DFT results

Crystal  Space group  System  Theory  Result
PtY$_{6}$Te$_{5}$  P-3m1, trigonal  -  r2SCAN+D4  bulk modulus 64 GPa
(010) ordered In$_{0.5}$Al$_{0.5}$Sb surface  Pmc2$_{1}$, orthorhombic  -  r2SCAN+rVV10  surface energy 0.6 J/m²
(103) Nb$_{2}$Sr$_{3}$O$_{7}$ surface  I4/mmm, tetragonal  -  r2SCAN+rVV10  work function 2.9 eV
ZrFeGe2  Pbam, #55  (1 0 0) surface  r2SCAN meta-GGA  surface energy 1.6 J/m²
Ta$_{4}$Zn$_{6}$AsPO$_{21}$  P1, triclinic  -  a learned potential, on a structure that the potential relaxed and DFT didn't  volume by a learned potential, on a structure that it relaxed and DFT didn't 12.49 Å³ per atom; formation energy by a learned potential, on a structure that it relaxed and DFT didn't -2.363 eV per atom; energy above rivals by a learned potential, on a structure that it relaxed and DFT didn't 82 meV per atom
Ag$_{6}$SrAs$_{2}$  P4/mmm, tetragonal  -  r2SCAN meta-GGA  bulk modulus 73 GPa
(01-12) Al$_{7}$MgAg$_{8}$O$_{16}$ surface  R-3m, rhombohedral  slab: large  the study of adsorption in BEEF-vdW (on RPBE's structures)  spread of the adsorption energy of O over BEEF-vdW's ensemble 0.15 eV; spread of the adsorption energy of OOH over BEEF-vdW's ensemble 0.34 eV; spread of the adsorption energy of O less that of OOH over BEEF-vdW's ensemble 0.26 eV
PdSrSi  P2$_{1}$3, cubic  -  RPBE  adsorption energy of H by RPBE -0.35 eV